{"formula": "Y₂NBi", "sg": "P4/nmm", "xc": "DFT-PBEsol", "lowest optical phonon at the zone centre (negative if imaginary) [cm⁻¹]": 49.62}